Ti2CH3 (space group P-3m1), element: Ti / r2SCAN, with a core hole / mean Ti 2p3/2 BE (with core hole) 454.56 eV / ΔE$_B$ of Ti 2p3/2 (max − min over sites) 0.00 eV